We ran scalar-relativistic LDA on an isolated system of one neutral beryllium atom and one neutral sodium atom (head-on approach along the lowest potential curve found, at the stated c.m. energy) (remark: not checked against measurements) and found that its turning-point distance for a collision energy of 1000 eV is 0.209 Å and its turning-point distance for a collision energy of 3000 eV is 0.1112 Å.

We ran scalar-relativistic CCSD(T) on an isolated system of one neutral helium atom and one neutral hafnium atom (head-on approach along the lowest potential curve found, at the stated c.m. energy) (remark: not checked against measurements; lacks spin-orbit coupling, which matters here) and found that its turning-point distance for a collision energy of 1 eV is 1.738 Å, its turning-point distance for a collision energy of 3 eV is 1.452 Å, its turning-point distance for a collision energy of 10 eV is 1.179 Å, its turning-point distance for a collision energy of 30 eV is 0.925 Å and its turning-point distance for a collision energy of 100 eV is 0.661 Å.

We ran scalar-relativistic MP2 on an isolated pair of neutral Si and Mo atoms (lowest electronic state found, head-on collision, by centre-of-mass energy) (remark: not checked against measurements; less sure, as one determinant describes the pair poorly) and found that its turning-point distance for a collision energy of 30 eV is 1.270 Å.

We ran scalar-relativistic Hartree-Fock on an isolated system of one neutral titanium atom and one neutral iodine atom (head-on approach along the lowest potential curve found, at the stated c.m. energy) (remark: not checked against measurements) and found that its turning-point distance for a collision energy of 1 eV is 2.092 Å, its turning-point distance for a collision energy of 3 eV is 1.986 Å, its turning-point distance for a collision energy of 10 eV is 1.771 Å, its turning-point distance for a collision energy of 30 eV is 1.492 Å, its turning-point distance for a collision energy of 100 eV is 1.159 Å and its turning-point distance for a collision energy of 300 eV is 0.879 Å.

When an isolated system of one neutral chromium atom and one neutral lutetium atom (head-on approach along the lowest potential curve found, at the stated c.m. energy) is calculated with scalar-relativistic LDA (remark: not checked against measurements), the turning-point distance for a collision energy of 1 eV is 1.696 Å, the turning-point distance for a collision energy of 3 eV is 1.609 Å, the turning-point distance for a collision energy of 10 eV is 1.450 Å, the turning-point distance for a collision energy of 30 eV is 1.260 Å, the turning-point distance for a collision energy of 100 eV is 1.030 Å and the turning-point distance for a collision energy of 300 eV is 0.827 Å.

We ran scalar-relativistic Hartree-Fock on an isolated system of one neutral indium atom and one neutral antimony atom (head-on approach along the lowest potential curve found, at the stated c.m. energy) (remark: not checked against measurements) and found that its turning-point distance for a collision energy of 1 eV is 2.319 Å, its turning-point distance for a collision energy of 3 eV is 2.115 Å, its turning-point distance for a collision energy of 10 eV is 1.827 Å, its turning-point distance for a collision energy of 30 eV is 1.538 Å, its turning-point distance for a collision energy of 100 eV is 1.244 Å and its turning-point distance for a collision energy of 300 eV is 0.997 Å.

When an isolated system of one neutral carbon atom and one neutral iridium atom (head-on approach along the lowest potential curve found, at the stated c.m. energy) is calculated with scalar-relativistic MP2 (remark: not checked against measurements), the turning-point distance for a collision energy of 300 eV is 0.646 Å, the turning-point distance for a collision energy of 1000 eV is 0.4448 Å and the turning-point distance for a collision energy of 3000 eV is 0.2967 Å.

When an isolated system of one neutral selenium atom and one neutral lanthanum atom (head-on approach along the lowest potential curve found, at the stated c.m. energy) is calculated with scalar-relativistic ωB97M-V (remark: not checked against measurements), the turning-point distance for a collision energy of 1000 eV is 0.683 Å and the turning-point distance for a collision energy of 3000 eV is 0.4808 Å.

When an isolated system of one neutral chlorine atom and one neutral iridium atom (head-on approach along the lowest potential curve found, at the stated c.m. energy) is calculated with scalar-relativistic CCSD(T) (remark: not checked against measurements; lacks spin-orbit coupling, which matters here), the turning-point distance for a collision energy of 1 eV is 1.680 Å, the turning-point distance for a collision energy of 3 eV is 1.618 Å, the turning-point distance for a collision energy of 10 eV is 1.482 Å, the turning-point distance for a collision energy of 30 eV is 1.296 Å and the turning-point distance for a collision energy of 100 eV is 1.056 Å.

We ran scalar-relativistic r2SCAN on an isolated system of one neutral fluorine atom and one neutral titanium atom (head-on approach along the lowest potential curve found, at the stated c.m. energy) (remark: not checked against measurements; r2SCAN's free Ti atom has a configuration that isn't the lowest in CCSD(T)) and found that its turning-point distance for a collision energy of 1 eV is 1.298 Å, its turning-point distance for a collision energy of 3 eV is 1.256 Å, its turning-point distance for a collision energy of 10 eV is 1.151 Å, its turning-point distance for a collision energy of 30 eV is 0.982 Å and its turning-point distance for a collision energy of 100 eV is 0.755 Å.

When an isolated system of one neutral chromium atom and one neutral tellurium atom (head-on approach along the lowest potential curve found, at the stated c.m. energy) is calculated with scalar-relativistic PBE0 (remark: not checked against measurements), the turning-point distance for a collision energy of 1 eV is 1.932 Å, the turning-point distance for a collision energy of 3 eV is 1.838 Å, the turning-point distance for a collision energy of 10 eV is 1.652 Å, the turning-point distance for a collision energy of 30 eV is 1.412 Å, the turning-point distance for a collision energy of 100 eV is 1.127 Å and the turning-point distance for a collision energy of 300 eV is 0.864 Å.

We ran scalar-relativistic CCSD(T) on an isolated pair of neutral P and La atoms (lowest electronic state found, head-on collision, by centre-of-mass energy) (remark: not checked against measurements) and found that its turning-point distance for a collision energy of 1 eV is 1.862 Å, its turning-point distance for a collision energy of 30 eV is 1.412 Å, its turning-point distance for a collision energy of 100 eV is 1.122 Å, its turning-point distance for a collision energy of 300 eV is 0.829 Å and its turning-point distance for a collision energy of 1000 eV is 0.575 Å.

We ran scalar-relativistic PBE0 on an isolated system of one neutral krypton atom and one neutral rubidium atom (head-on approach along the lowest potential curve found, at the stated c.m. energy) (remark: not checked against measurements) and found that its turning-point distance for a collision energy of 1000 eV is 0.627 Å and its turning-point distance for a collision energy of 3000 eV is 0.4427 Å.

When an isolated pair of neutral Ge and Pd atoms (lowest electronic state found, head-on collision, by centre-of-mass energy) is calculated with scalar-relativistic Hartree-Fock (remark: not checked against measurements), the turning-point distance for a collision energy of 1000 eV is 0.627 Å and the turning-point distance for a collision energy of 3000 eV is 0.4545 Å.

We ran scalar-relativistic ωB97M-V on an isolated system of one neutral ruthenium atom and one neutral thallium atom (head-on approach along the lowest potential curve found, at the stated c.m. energy) (remark: not checked against measurements) and found that its turning-point distance for a collision energy of 300 eV is 0.991 Å, its turning-point distance for a collision energy of 1000 eV is 0.747 Å and its turning-point distance for a collision energy of 3000 eV is 0.548 Å.

We ran scalar-relativistic r2SCAN on an isolated system of one neutral chromium atom and one neutral iodine atom (head-on approach along the lowest potential curve found, at the stated c.m. energy) (remark: not checked against measurements) and found that its turning-point distance for a collision energy of 1 eV is 1.928 Å, its turning-point distance for a collision energy of 3 eV is 1.841 Å, its turning-point distance for a collision energy of 10 eV is 1.660 Å, its turning-point distance for a collision energy of 30 eV is 1.424 Å, its turning-point distance for a collision energy of 100 eV is 1.131 Å and its turning-point distance for a collision energy of 300 eV is 0.870 Å.

We ran scalar-relativistic Hartree-Fock on an isolated pair of neutral Ni and Kr atoms (lowest electronic state found, head-on collision, by centre-of-mass energy) (remark: not checked against measurements) and found that its turning-point distance for a collision energy of 1000 eV is 0.583 Å and its turning-point distance for a collision energy of 3000 eV is 0.4042 Å.

When an isolated system of one neutral cadmium atom and one neutral hafnium atom (head-on approach along the lowest potential curve found, at the stated c.m. energy) is calculated with scalar-relativistic PBE0 (remark: not checked against measurements), the turning-point distance for a collision energy of 300 eV is 0.962 Å, the turning-point distance for a collision energy of 1000 eV is 0.727 Å and the turning-point distance for a collision energy of 3000 eV is 0.535 Å.

We ran scalar-relativistic r2SCAN on an isolated system of one neutral niobium atom and one neutral palladium atom (head-on approach along the lowest potential curve found, at the stated c.m. energy) (remark: not checked against measurements) and found that its turning-point distance for a collision energy of 1000 eV is 0.684 Å and its turning-point distance for a collision energy of 3000 eV is 0.4843 Å.

When an isolated system of one neutral yttrium atom and one neutral tin atom (head-on approach along the lowest potential curve found, at the stated c.m. energy) is calculated with scalar-relativistic Hartree-Fock (remark: not checked against measurements), the turning-point distance for a collision energy of 1000 eV is 0.697 Å and the turning-point distance for a collision energy of 3000 eV is 0.4906 Å.

We ran scalar-relativistic PBE0 on an isolated system of one neutral oxygen atom and one neutral cadmium atom (head-on approach along the lowest potential curve found, at the stated c.m. energy) (remark: not checked against measurements) and found that its turning-point distance for a collision energy of 1 eV is 1.590 Å, its turning-point distance for a collision energy of 3 eV is 1.490 Å, its turning-point distance for a collision energy of 10 eV is 1.321 Å, its turning-point distance for a collision energy of 30 eV is 1.121 Å, its turning-point distance for a collision energy of 100 eV is 0.876 Å and its turning-point distance for a collision energy of 300 eV is 0.663 Å.

We ran scalar-relativistic r2SCAN on an isolated pair of neutral Ti and Ge atoms (lowest electronic state found, head-on collision, by centre-of-mass energy) (remark: not checked against measurements) and found that its turning-point distance for a collision energy of 300 eV is 0.757 Å, its turning-point distance for a collision energy of 1000 eV is 0.530 Å and its turning-point distance for a collision energy of 3000 eV is 0.3689 Å.

We ran scalar-relativistic ωB97M-V on an isolated system of one neutral neon atom and one neutral bismuth atom (head-on approach along the lowest potential curve found, at the stated c.m. energy) (remark: not checked against measurements) and found that its turning-point distance for a collision energy of 300 eV is 0.776 Å, its turning-point distance for a collision energy of 1000 eV is 0.543 Å and its turning-point distance for a collision energy of 3000 eV is 0.3709 Å.

We ran scalar-relativistic r2SCAN on an isolated system of one neutral arsenic atom and one neutral indium atom (head-on approach along the lowest potential curve found, at the stated c.m. energy) (remark: not checked against measurements) and found that its turning-point distance for a collision energy of 1000 eV is 0.650 Å and its turning-point distance for a collision energy of 3000 eV is 0.4643 Å.

We ran scalar-relativistic MP2 on an isolated system of one neutral bromine atom and one neutral palladium atom (head-on approach along the lowest potential curve found, at the stated c.m. energy) (remark: not checked against measurements) and found that its turning-point distance for a collision energy of 1 eV is 1.828 Å, its turning-point distance for a collision energy of 3 eV is 1.738 Å, its turning-point distance for a collision energy of 10 eV is 1.571 Å, its turning-point distance for a collision energy of 30 eV is 1.368 Å, its turning-point distance for a collision energy of 100 eV is 1.120 Å and its turning-point distance for a collision energy of 300 eV is 0.895 Å.

We ran scalar-relativistic CCSD(T) on an isolated system of one neutral barium atom and one neutral bismuth atom (head-on approach along the lowest potential curve found, at the stated c.m. energy) (remark: not checked against measurements) and found that its turning-point distance for a collision energy of 300 eV is 1.074 Å, its turning-point distance for a collision energy of 1000 eV is 0.800 Å and its turning-point distance for a collision energy of 3000 eV is 0.585 Å.

When an isolated pair of neutral Ge and Hf atoms (lowest electronic state found, head-on collision, by centre-of-mass energy) is calculated with scalar-relativistic LDA (remark: not checked against measurements; lacks spin-orbit coupling, which matters here), the turning-point distance for a collision energy of 1 eV is 1.805 Å, the turning-point distance for a collision energy of 3 eV is 1.735 Å, the turning-point distance for a collision energy of 10 eV is 1.581 Å, the turning-point distance for a collision energy of 30 eV is 1.373 Å and the turning-point distance for a collision energy of 100 eV is 1.116 Å.

We ran scalar-relativistic PBE0 on an isolated system of one neutral niobium atom and one neutral silver atom (head-on approach along the lowest potential curve found, at the stated c.m. energy) (remark: not checked against measurements) and found that its turning-point distance for a collision energy of 1000 eV is 0.689 Å and its turning-point distance for a collision energy of 3000 eV is 0.4876 Å.

When an isolated system of one neutral nickel atom and one neutral lanthanum atom (head-on approach along the lowest potential curve found, at the stated c.m. energy) is calculated with scalar-relativistic LDA (remark: not checked against measurements), the turning-point distance for a collision energy of 1000 eV is 0.633 Å and the turning-point distance for a collision energy of 3000 eV is 0.4547 Å.

We ran scalar-relativistic CCSD(T) on an isolated system of one neutral neon atom and one neutral gold atom (head-on approach along the lowest potential curve found, at the stated c.m. energy) (remark: not checked against measurements) and found that its turning-point distance for a collision energy of 1 eV is 2.085 Å, its turning-point distance for a collision energy of 3 eV is 1.783 Å, its turning-point distance for a collision energy of 10 eV is 1.493 Å, its turning-point distance for a collision energy of 30 eV is 1.250 Å, its turning-point distance for a collision energy of 100 eV is 0.985 Å and its turning-point distance for a collision energy of 300 eV is 0.750 Å.

When an isolated system of one neutral neon atom and one neutral yttrium atom (head-on approach along the lowest potential curve found, at the stated c.m. energy) is calculated with scalar-relativistic LDA (remark: not checked against measurements), the turning-point distance for a collision energy of 1000 eV is 0.4634 Å and the turning-point distance for a collision energy of 3000 eV is 0.3028 Å.

When an isolated pair of neutral C and Rb atoms (lowest electronic state found, head-on collision, by centre-of-mass energy) is calculated with scalar-relativistic r2SCAN (remark: not checked against measurements), the turning-point distance for a collision energy of 1 eV is 1.799 Å, the turning-point distance for a collision energy of 3 eV is 1.594 Å, the turning-point distance for a collision energy of 10 eV is 1.324 Å, the turning-point distance for a collision energy of 30 eV is 1.083 Å, the turning-point distance for a collision energy of 100 eV is 0.832 Å and the turning-point distance for a collision energy of 300 eV is 0.598 Å.